Task: estimate the r2SCAN+rVV10 result for a free-standing (-111) slab of monoclinic (P21/c) HfO2 with 5 cation layers (adsorbate density 3 H2O/44 Å² on each face) (remark: not checked against measurements).
Answer: mean cation–anion bond length in cation layer 1 (numbered from the surface, average of the two faces) 2.133 angstrom, mean cation–anion bond length in cation layer 2 (numbered from the surface, average of the two faces) 2.124 angstrom and mean cation–anion bond length in cation layer 3 (numbered from the surface, average of the two faces) 2.125 angstrom

Task: estimate the r2SCAN+rVV10 result for a free-standing (100) slab of nonpolar orthorhombic (Pbcn) ZrO2 with 4 cation layers (hkl relative to a 5.0 Å × 5.6 Å × 5.2 Å cell, unpassivated) (remark: not checked against measurements; the Pbcn crystal isn't quite a minimum; the film left that phase as it relaxed, and what it became depends on the search).
Answer: mean cation–anion bond length in cation layer 1 (numbered from the surface, average of the two faces) 2.087 angstrom and mean cation–anion bond length in cation layer 2 (numbered from the surface, average of the two faces) 2.144 angstrom

Q: What does r2SCAN+rVV10 give for an isolated slab with 4 metal-atom layers built from bulk ferroelectric Pca21 Hf0.5Zr0.5O2 in the (010) orientation (c-axis polarization, plane-by-plane Hf/Zr alternation, top and bottom each with 2 × (2 F in place of one O) per 27 Å² cell) (remark: not checked against measurements; it may have no barrier to the lower form; only metastable)?
A: The bond length averaged over cation layer 1 counting inward from the surface with the higher vacuum level E_vac is 2.086 angstrom, the bond length averaged over cation layer 2 counting inward from the surface with the higher vacuum level E_vac is 2.138 angstrom, the bond length averaged over cation layer 3 counting inward from the surface with the higher vacuum level E_vac is 2.137 angstrom and the bond length averaged over cation layer 4 counting inward from the surface with the higher vacuum level E_vac is 2.104 angstrom.